Simulation summary

Calculations on an O atom (bonded to 1 In and 3 Zn; 3.20 Å from the defect) at an O vacancy (charge 0; the missing O was bonded to 2 Ga and 1 Zn; nearest metals Ga at 1.1 Å, Zn at 2.1 Å, Ga at 2.8 Å, Ga at 3.0 Å and Ga at 3.2 Å) in amorphous InGaZnO₄ with HSE06 on r2SCAN geometries (remark: such values missed their lab check; a learned potential made the glass) yield a ¹⁷O quadrupolar coupling constant C_Q of -1.83 MHz.